Calculated properties

Task: estimate the LDA result for silver on the gold site (Ag_Au) in L10 CuAu (12.5% Ag doping).
Answer: density of states within about 0.4 eV of the Fermi level 0.281 states/eV per atom

Task: estimate the HSE06 result for a neutral vacant indium site (Va_In) in trigonal In3Co2Zr3 (P31m) (24-atom simulation cell).
Answer: density of states within about 0.4 eV of the Fermi level 0.430 states/eV per atom

Q: What does r2SCAN give for ScPd2Cu (Fmmm)?
A: The density of states within about 0.4 eV of the Fermi level is 0.310 states/eV per atom.

Task: estimate the BEEF-vdW result for Si substituting for Al in Fe7Al4Ge6 (Im-3m) (1 in 8).
Answer: density of states within about 0.4 eV of the Fermi level 0.567 states/eV per atom, spin polarisation near the Fermi level -60.91 %, net spin moment of the cell 16.59 μB and largest spin moment on one atom 1.694 μB

Task: estimate the HSE06 result for cobalt on the rhodium site (Co_Rh) in tetragonal AuRhV3 (I4mm) (1/5 substitution).
Answer: density of states within about 0.4 eV of the Fermi level 0.521 states/eV per atom

Task: estimate the HSE06 result for neutral antisite bismuth on the platinum sublattice (Bi_Pt) (next to 4 Bi and 8 Pt) in tetragonal BiPt6Mg (P4/mmm) (32-atom simulation cell).
Answer: density of states within about 0.4 eV of the Fermi level 0.466 states/eV per atom

Q: What does WC give for Zr2VFe3 (P63/mmc) (remark: doubtful)?
A: The density of states within about 0.4 eV of the Fermi level is 1.105 states/eV per atom, the spin polarisation near the Fermi level is 0.65 % and the largest spin moment on one atom is 1.691 μB.

Q: What does vdW-DF-cx give for a neutral Ir vacancy in Mg4IrPdIn2 (P-6m2) (32-atom cell)?
A: The density of states within about 0.4 eV of the Fermi level is 0.413 states/eV per atom.

Task: estimate the SOGGA result for tetragonal Ru2LaBaGe2 (P4mm).
Answer: density of states within about 0.4 eV of the Fermi level 0.671 states/eV per atom

Q: What does BEEF-vdW give for zinc on the indium site (Zn_In) (site 2 of 4) in hexagonal In5CuNi6 (P-6m2) (1/15 substitution)?
A: The density of states within about 0.4 eV of the Fermi level is 0.607 states/eV per atom.

Task: estimate the r2SCAN result for a neutral Li interstitial in Rb2TcF6 (P-3m1) (27-atom cell) (remark: doubtful: the average over energy may be far from the value at the Fermi level itself, and can even change the other way).
Answer: density of states within about 0.4 eV of the Fermi level 0.896 states/eV per atom

Task: estimate the r2SCAN result for a neutral vacant zinc site (Va_Zn) in tetragonal ZnPt2Sc (I4/mmm) (32-atom simulation cell).
Answer: density of states within about 0.4 eV of the Fermi level 0.301 states/eV per atom